DFT results

Within HSE06, a (10-10) film of Rb2NaRhBr6 (about 13 Å thick (on the ordered crystal's own axes), with K for the outermost Rb) is found to have an ionization potential of 6.62 eV.
The neutral oxygen interstitial in Hf4ZrSe6Te4 in P3m1 (45-site supercell, all Δμ = 0 relative to the elemental phases) was studied in PBEsol (remark: doubtful: it includes the strain energy of another functional's geometry), where its formation enthalpy equals -2.53 eV.
Se substituting for As (site 2 of 3) in InAl5N3As3 in Cm (1 in 9) was studied in HSE06, where its calculated largest eigenvalue gap in the neighborhood of the Fermi level equals 0.352 eV and its calculated energy of the lowest unoccupied state relative to the highest occupied state equals 0.000 eV.
Within r2SCAN, the (010) surface of InGa2P2Sb in Imm2 (10.3 Å film) is found to have a γ_surf of 0.66 J m-2.
Within PBEsol, the (110) surface of TiMnAl2 in P4/mmm (3.9 Å film) is found to have a mean density of states in a window of roughly ±0.2 eV centred on E_F of 0.992 states/eV per atom, a spin polarisation near the Fermi level of -31.64 % and a largest local magnetic moment (spin contribution) of 2.770 μB.
Within HSE12s, the (11-20) surface of BeZnTe2 in P3m1 (d_slab = 4.1 Å) is found to have a calculated min. direct gap of 3.697 eV.
Within PBEsol, a neutral N vacancy in Mo2CrPtN in P4/mmm (30-atom cell, from the pure elements) is found to have a formation enthalpy of 1.60 eV.
Within r2SCAN, the (110) surface of Y5Bi4Se in I4/m (d_slab = 6.9 Å) is found to have a mean nearest-neighbour (NN) spacing of 3.006 Å, a slab thickness between the outermost nuclei of 5.802 Å and a shortest interatomic contact of 2.818 Å.